Simulation summary

The (211) facet of Li₃YIn₄ (No. 229) was studied in r2SCAN+rVV10, where its surface energy equals 0.88 J/m².

The (013) facet of Na₃CuTe₂ (No. 62) was studied in r2SCAN+rVV10, where its surface energy equals 0.39 J/m².

The (111) facet of CsCl-type SrS was studied in r²SCAN, where its surface energy equals 0.54 J/m².

The (20-1) surface of GaAlTe3 (Cc) was studied in r²SCAN, where its surface energy equals 0.38 J/m².

The (102) facet of HfZrO₄ (No. 115) was studied in r²SCAN, where its surface energy equals 1.31 J/m².

Within r²SCAN, the (201) surface of HfNi4P2 (P42/mnm) (no spin) is found to have a surface energy of 1.97 J/m².

Within r2SCAN+rVV10, the (010) facet of PbGeTe₂ (No. 6) is found to have a surface energy of 0.38 J/m².

Within r²SCAN, the (001) facet of HfTe₄ (No. 11) is found to have a surface energy of 0.03 J/m².

Within r2SCAN+rVV10, the (101̄2) facet of KScMo₂O₈ (No. 164) is found to have a surface energy of 0.44 J/m².

The (101̄0) facet of HoPdZn (No. 189) was studied in r²SCAN, where its surface energy equals 1.33 J/m².

Within r²SCAN, the (012) facet of Fe₄Ni₃ (No. 2) is found to have a surface energy of 2.45 J/m².

The (310) facet of Ta₂Si (No. 140) was studied in r²SCAN, where its surface energy equals 3.08 J/m².

The (112̄6) facet of CuPt-ordered Ga₂AsP was studied in r²SCAN, where its surface energy equals 0.97 J/m².

The (100) facet of Cs₃PdF₅ (No. 127) was studied in r2SCAN+rVV10, where its surface energy equals 0.34 J/m².

The (100) facet of TaMo₂B₂ (No. 127) was studied in r²SCAN, where its surface energy equals 3.06 J/m².

The (221) facet of MgSiAsP (No. 9) was studied in r²SCAN, where its surface energy equals 0.84 J/m².